DFT results

Q: What does r2SCAN give for wurtzite AlN with Nd on 16.7% of the cation sites (stress-free, one quasi-random Al40Nd8N48 cell) (remark: not checked against measurements)?
A: The a is 3.242 angstrom and the unit-cell edge c is 5.163 angstrom.

Q: What does transition-state theory on r2SCAN+rVV10 give for the reaction C5H15N2Si* + H* → CH4 + C4H12N2Si* at a full inhibitor layer of tris(dimethylamino)(methyl)silane (bound by SiMe(NMe2)3 + H* → SiC5H15N2* + C2H7N; 1.4 per nm²) on amorphous SiO2 with 4.1 OH per nm² (1.45 nm² cell) (remark: this method missed its lab check on layers' densities and losses; one patch of a glass that a learned potential made; the saddle may be that of another motion; the slab has a lower form)?
A: The log10 of the net rate per site in s⁻¹ at 150 °C, for this reaction in the absence of competing ones is -18.8, the log10 of the net rate per site in s⁻¹ at 250 °C, for this reaction in the absence of competing ones is -12.5, the log10 of the net rate per site in s⁻¹ at 350 °C, for this reaction in the absence of competing ones is -8.3 and the log10 of the net rate per site in s⁻¹ at 450 °C, for this reaction in the absence of competing ones is -5.2.

Task: estimate the HSE06 result for a silver atom occupying a zinc lattice site in ZnInGaO4 (IGZO) [R3m, rhombohedral] (remark: less sure for a partly filled d or f shell; a charge may not be stable; the carriers may be the host's own; the host's gap may be too narrow).
Answer: transition level ε(2+/+) measured from the VBM 0.03 eV and transition level ε(2+/+) measured down from the CBM 3.01 eV

Task: estimate the PBEsol result for wurtzite AlN with In on 12.5% of the cation sites and Y on 12.5% of the cation sites (stress-free, one quasi-random Al36In6Y6N48 cell, single domain) (remark: not checked against measurements).
Answer: piezoelectric stress coefficient e33 1.74 C/m², piezoelectric stress coefficient e31 -0.71 C/m², piezoelectric stress coefficient e15 -0.41 C/m² and effective e31 of a clamped film -1.44 C/m²